First-principles data

formula & case & functional & remark & E(+3/+2) − EV, with EV of InP [eV] \\
\hline
vacancy on the P site near the interface of Al2O3 and In-terminated InP (001) & 2.0 Å from interface 1 toward the InP bulk, top cation-terminated (001) InP/Al2O3 boundary, bonds to 4 In & TASK & one site in one model; a metastable level in HSE06; the same calculation in HSE06 missed its lab check & 0.13 \\